DFT results

According to r2SCAN, ZrWN2 (space group P-6m2) has a mean density of states in a window of roughly ±0.4 eV centred on E<sub>F</sub> of 0.357 states/eV per atom.
At the PBE+D3(BJ) level, the neutral H<sub>i</sub> defect in NbS<sub>2</sub> (space group P6<sub>3</sub>/mmc, No. 194) (simulation box of 24 atoms) (remark: doubtful) shows a mean density of states in a window of roughly ±0.4 eV centred on E<sub>F</sub> of 0.562 states/eV per atom.
According to r2SCAN+SOC, the neutral V<sub>Ti</sub> defect (next to 8 Al, 2 Ta and 2 Ti) in TiTaAl<sub>2</sub> (space group C2/m, No. 12) (simulation box of 36 atoms) has a mean density of states in a window of roughly ±0.4 eV centred on E<sub>F</sub> of 0.589 states/eV per atom.
At the PBEsol level, the Mg<sub>Al</sub> defect (site 2 of 3) in Ga<sub>3</sub>Al<sub>3</sub>N<sub>5</sub>P (space group P3m1, No. 156) (1 in every 9 substituted) shows a mean density of states in a window of roughly ±0.4 eV centred on E<sub>F</sub> of 0.038 states/eV per atom.